Computed values

PBEsol predicts that the Al(Ir) defect in Ba₂IrO₄ in I4/mmm (sublattice concentration 1/5) has a density of states within about 0.4 eV of the Fermi energy of 0.415 states/eV per atom.